Simulation summary

| compound | space group | method | theoretical smallest direct gap including spin–orbit coupling (SOC) [eV] |
|---|---|---|---|
| Br<sub>8</sub>Na<sub>2</sub>Sn<sub>3</sub> | C2/m | r2SCAN+rVV10 | 2.60 |
| germanium telluride | Pmmn | r2SCAN+rVV10 | 0.22 |
| KSrHgBi | F-43m | r2SCAN+rVV10 | 0.53 |
| K2PtCl6-type rubidium hafnium chloride | - | r2SCAN+rVV10 | 4.38 |
| I<sub>8</sub>Sr<sub>3</sub>Yb | Cm | r2SCAN+rVV10 | 0.73 |
| Na3LiZnTeO6 | C2 | DFT (r2SCAN) | 3.17 |
| BaCuSTe<sub>2</sub>Y | Cmcm | r2SCAN+rVV10 | 1.14 |
| Be<sub>2</sub>CuGaTe<sub>4</sub> | I-42m | r2SCAN+rVV10 | 1.54 |
| NaLa4AuO8 | Cmmm | DFT (r2SCAN) | 2.44 |
| ordered InSb<sub>0.5</sub>P<sub>0.5</sub> | Cm | r2SCAN+rVV10 | 0.14 |
| ordered Mg<sub>0.5</sub>Hg<sub>0.5</sub>Se | P1 | r2SCAN+rVV10 | 1.28 |
| KO<sub>2</sub>Sn | P-1 | DFT (r2SCAN) | 3.23 |